* GaN (gallium mononitride) [P6$_3$/mmc]: DFT (PBEsol) G$_{VRH}$ 55.38 GPa, aggregate Young's modulus Y (VRH) 153.3 GPa, E − E$_{WZ}$ 567.8 meV per atom, Poisson's ratio from the Hill-averaged bulk and shear moduli 0.384 [lab value: GaN (P63mc): shear modulus 118 GPa, Young's modulus 294 GPa, Poisson's ratio 0.23 (biaxial strain, survey of literature data, x-ray lattice strain)]